{"formula": "impurity atom of carbon in the Al13Ga23N36 lattice", "xc": "HSE06 level and multiphonon plus radiative capture, with detailed balance", "DLTS peak temperature [K]": 576}
{"formula": "silicon–germanium complex in GaN", "xc": "HSE06 level and multiphonon plus radiative capture, with detailed balance", "DLTS peak temperature [K]": 990}
{"formula": "carbon–silicon complex in Al24Ga12N36", "xc": "HSE06 level and multiphonon plus radiative capture, with detailed balance", "DLTS peak temperature [K]": 356}
{"formula": "impurity atom of barium in the GaN lattice", "xc": "HSE06 level and multiphonon plus radiative capture, with detailed balance", "DLTS peak temperature [K]": 635}